Simulation summary

| formula | functional | W-C bond length in the transition state (breaking bond) [Å] | TS C···H distance (bond formation) [Å] | magnitude of the TS imaginary frequency with the slab atoms held fixed [1/cm] | net QTAIM charge on the adsorbate in the transition state [e] | zero-point energy correction to the forward activation energy [eV] |
|---|---|---|---|---|---|---|
| WO₂(C₂H₅)Cl + H → WO₂Cl + C₂H₆ reaction with all species adsorbed on W(110) | rev-vdW-DF2 | 2.35 | 1.56 | 890 | -1.64 | -0.03 |